Computed values

Formula & Space group & Functional & Result & lab value \\
\hline
Zn$_3$In$_2$O$_6$ & No. 1 & r2SCAN + spin-orbit coupling & valence spin splitting 0.00 meV; valence spin splitting coefficient α 0.05 eV Å; conduction spin splitting 0.00 meV & - \\
InSbS & No. 8 & r2SCAN+rVV10 & hole mass (at 9° from the normal to the ab plane) 0.24 m_e; hole mass (along b) 0.70 m_e; hole mass (at 9° from a) 3.1 m_e & - \\
MgNi$_2$In & No. 194 & r2SCAN & colour CIELAB (L*) 74; colour CIELAB (a*) 8; colour CIELAB (b*) 1; colour CIELAB (C*) 8 & - \\
LaPd$_4$Ge & No. 65 & r2SCAN & mean Bader basin volume (La) 20.8 Å³; mean Bader basin volume (Pd) 18.1 Å³; mean Bader basin volume (Ge) 15.8 Å³ & - \\
Fr$_2$PtH$_2$ & No. 139 & r2SCAN+rVV10 & distance to the next valence band 0.16 eV & - \\
KCuRe2O8 & P-3 & HSE06 & computed least direct gap 2.55 eV; computed band gap with spin-orbit coupling 2.46 eV; computed least direct gap with spin-orbit coupling 2.51 eV & - \\
SbAsS$_3$ & No. 62 & r2SCAN+rVV10 & volume 23.7 Å³ per atom & - \\
FeC$_6$N$_6$H$_4$ & No. 14 & r2SCAN+rVV10 & hole mass (at 15° from [101]) 4.0 m_e; hole mass (along b) 7.9 m_e; hole mass (at 8° from [10−1]) 27 m_e & - \\
KBiHgBr$_6$ & No. 149 & r2SCAN+rVV10 & mean Bader basin volume (K) 22.2 Å³; mean Bader basin volume (Bi) 22.1 Å³; mean Bader basin volume (Hg) 21.1 Å³; mean Bader basin volume (Br) 40.9 Å³ & - \\
BaCu2SnS4 & C2 & r2SCAN & shear modulus 18.5 GPa; Young's modulus 48.1 GPa; Poisson ratio 0.30; density 4.39 g/cm³; hydrostatic bulk modulus 36.3 GPa; universal anisotropy index 0.81 & BaCu2SnS4 (trigonal, P31): density = 4.532 g/cm³ (directly measured density) \\
La3SiSb & Cmmm & r2SCAN+rVV10 & interband ε2 (3 eV) 12; interband ε2 (5 eV) 8.1 & - \\
RbMn(CO$_3$)$_2$ & No. 2 & r2SCAN+U & field gradient Vzz (Rb) -8.28 ×10²¹ V/m²; field gradient's asymmetry (Rb) 0.19; quadrupole coupling size (Rb) 26.7 MHz; highest NQR line (Rb) 13.4 MHz; field gradient Vzz (Mn) -3.37 ×10²¹ V/m²; field gradient's asymmetry (Mn) 0.15 & - \\